Calculated properties

Within DFT (r2SCAN), the O–vacancy complex in cubic Nb (Im-3m) (O coordinated by 5 Nb) is found to have a shortest O-Nb interatomic distance of 2.14 Å and a distance from O to the nearest ideal Nb lattice site (vacant) of 1.61 Å.